At the r²SCAN level, IrPt₆Cu intermetallic (space group I4/mmm) shows a nearest neighbours (Ir–Pt) of 2.69 Å, a nearest neighbours (Pt–Cu) of 2.69 Å and a nearest neighbours (Pt–Pt) of 2.73 Å.
According to r²SCAN, the silver magnesium iridium fluoride AgMgIrF₆ (space group P3̄1c) has a nearest neighbours (Mg–F) of 2.00 Å, a nearest neighbours (Ir–F) of 2.02 Å and a nearest neighbours (Ag–F) of 2.45 Å.
At the r²SCAN+rVV10 level, the potassium gallium arsenide K₃Ga₃As₄ (space group Pnna) shows a nearest neighbours (Ga–As) of 2.45 Å, a nearest neighbours (K–Ga) of 3.18 Å and a nearest neighbours (K–As) of 3.26 Å.
At the r²SCAN level, the lanthanum nickel germanide La₆Ni₂Ge (space group Immm) shows a nearest neighbours (Ni–Ni) of 2.65 Å, a nearest neighbours (La–Ni) of 2.84 Å and a nearest neighbours (La–Ge) of 3.08 Å.